formula & symmetry & system & method & first-shell Sc bond distance (max.) [Å] & out-of-plane strain ε$_⊥$ for the (010) orientation [%] \\
\hline
ScPb$_2$NbO$_6$ & Pmm2, no. 25 & (010) biaxial strain, ε = -4.5% & PBE & 2.216 & 3.361 \\